DFT results

- HfZrO4 (space group Pc), vacancy of Hf, polar orthorhombic phase, Hf and Zr in alternate (001) planes, charge -1, spin 1/2, about C1 symmetry, nucleus: O with 1 O at 1.32 Å and 1 Zr at 2.42 Å, part of the defect and with the most spin: DD-PBE0 on HSE06 geometries (remark: the state is in doubt) isotropic ¹⁷O hyperfine coupling a -48.3 MHz, axial ¹⁷O hyperfine coupling b (A∥ = a + 2b) -103 MHz, quadrupole coupling eQVzz/h of ¹⁷O 16.8 MHz, net spin on the atom (in its Voronoi cell) 0.604 electrons
- monoclinic HfO2 (space group P21/c), C on O's site, charge +3, spin 1/2, on the O site with 3 Hf at a mean 2.08 Å, about C1 symmetry, nucleus: O with 1 C at 1.40 Å and 3 Hf at 2.19 to 2.60 Å, 1.4 Å from the atom with the most spin: PBEsol on HSE06 geometries isotropic ¹⁷O hyperfine coupling a -4.54 MHz, axial ¹⁷O hyperfine coupling b (A∥ = a + 2b) -15.2 MHz, quadrupole coupling eQVzz/h of ¹⁷O -7.35 MHz, net spin on the atom (in its Voronoi cell) 0.100 electrons
- wurtzite zinc monoxide (space group P6<sub>3</sub>mc, no. 186), C replacing O, charge 0, spin 1, about C1 symmetry, nucleus: O with 4 Zn at 1.97 to 1.98 Å, 3.19 Å from the atom with the most spin: DD-PBE0 on HSE06 geometries isotropic ¹⁷O hyperfine coupling a -8.93 MHz, axial ¹⁷O hyperfine coupling b (A∥ = a + 2b) -3.74 MHz, quadrupole coupling eQVzz/h of ¹⁷O -0.45 MHz, net spin on the atom (in its Voronoi cell) 0.043 electrons
- α-aluminum(III) oxide, In replacing Al, charge -1, spin 1/2, about C3 symmetry, nucleus: O with 4 Al at 1.86 to 1.99 Å, 3.12 Å from the atom with the most spin, mean of 3 alike: DD-PBE0 on HSE06 geometries (remark: this charge is never the stable one) isotropic ¹⁷O hyperfine coupling a -28.2 MHz, axial ¹⁷O hyperfine coupling b (A∥ = a + 2b) -2.02 MHz, quadrupole coupling eQVzz/h of ¹⁷O 2.27 MHz, net spin on the atom (in its Voronoi cell) 0.029 electrons
- α-quartz silicon(IV) oxide, complex formed by Hf replacing Si and an O vacancy, charge -1, spin 1/2, about C1 symmetry, nucleus: O with 1 Si at 1.58 Å and 1 Hf at 1.97 Å, 1.97 Å from the atom with the most spin: r²SCAN on HSE06 geometries (remark: a lower, rearranged state exists; in a test radical the isotropic part was over 25% off the all-electron value) isotropic ¹⁷O hyperfine coupling a -4.17 MHz, axial ¹⁷O hyperfine coupling b (A∥ = a + 2b) -4.19 MHz
- InGaZnO4 (space group P2/m), Al on Zn's site next to a vacancy of Zn, Ga and Zn ordered in rows, charge 0, spin 1/2, about C1 symmetry, nucleus: O with 2 Ga at 1.87 to 2.17 Å and 2 Zn at 2.04 Å, 2.49 Å from the atom with the most spin: PBEsol on HSE06 geometries (remark: this charge is never the stable one) isotropic ¹⁷O hyperfine coupling a -5.68 MHz, axial ¹⁷O hyperfine coupling b (A∥ = a + 2b) -19.4 MHz, quadrupole coupling eQVzz/h of ¹⁷O -2.94 MHz, net spin on the atom (in its Voronoi cell) 0.117 electrons
- monoclinic ZrO2 (space group P21/c), F on O's site next to a vacancy of O, charge 0, spin 1/2, on the O site with 4 Zr at a mean 2.21 Å and the O site with 3 Zr at a mean 2.09 Å, about C1 symmetry, nucleus: O with 3 Zr at 2.05 to 2.14 Å, 5.08 Å from the atom with the most spin: PBEsol on HSE06 geometries isotropic ¹⁷O hyperfine coupling a -3.17 MHz, axial ¹⁷O hyperfine coupling b (A∥ = a + 2b) -0.64 MHz, quadrupole coupling eQVzz/h of ¹⁷O -0.66 MHz, net spin on the atom (in its Voronoi cell) 0.006 electrons